Simulation summary

tetragonal Ag3BaIn4 (P4/mmm, tetragonal), neutral vacancy on the silver sublattice (V_Ag) (5-fold site), 32-atom supercell, referenced to the pure elements
functional: r²SCAN
E_f: 0.62 eV

monoclinic GeInN4YZn (C2, monoclinic)
functional: GGA-PBEsol
median of the optical transition energies: 5.584 eV
ΔE_mix vs. I-42m ZnY2GeN4 and I-42m ZnIn2GeN4: -12.35 meV atom⁻¹